Calculated properties

compound; case; functional; remark; result
Al₂O₃ (amorphous, 7.2 surface OH per nm²); "surface Al atom (bonded to 5 O, and to O of the adsorbate; 1.8 Å below the adsorbate-free surface's top heavy atom) beside intact adsorbed Hf(OMe)4, adsorbed at an areal density of 0.90/nm²"; r2SCAN ΔSCF on r2SCAN+rVV10 geometries; "its lab check passed, but had no case like this; one small patch, and a learned potential made the glass; the surface is metastable, as it has a lower form; partly dissociated, with a bond stretched by over 18%; its calibration, in a metal, may not carry over; a bond of the surface opens"; core-level Al 2p3/2 binding energy (from the vacuum level of the adsorbate-free surface, calibrated to one measured line) 79.74 eV
bare RuAl(110); "surface Al atom (bonded to 6 Ru and 3 Al, and to C and S of the adsorbate; 0.2 Å below the adsorbate-free surface's top heavy atom) beside reacted thiophene (rearranged), coverage 1.00 per nm²"; r2SCAN ΔSCF on r2SCAN+rVV10 geometries; "its lab check passed, but had no case like this; its calibration, in a metal, may not carry over; other products may be lower"; core-level Al 2p3/2 binding energy (from the Fermi level, calibrated to one measured line) 72.18 eV